First-principles data

## cubic Y2O3 (Ia-3), Al on Y's site, charge -1, spin 1/2, on the Y site with 6 O at a mean 2.28 Å, about C1 symmetry, nucleus: Y with 6 O at 2.22 to 2.38 Å, 3.83 Å from the atom with the most spin
hybrid DFT (HSE06) results
remark: hardly checked against measurements for such a metal; the orbital term is left out, and may be large; the isotropic part lacks core polarization
A_iso(⁸⁹Y): -15.0 MHz
Y-89 axial HFCC b (A∥ = a_iso + 2b): -1.95 MHz